Simulation summary

Compound	Symmetry	Theory	Calculated E$_{gap}$ [eV]
Cu2BeSnS4	I-4	HSE06	1.9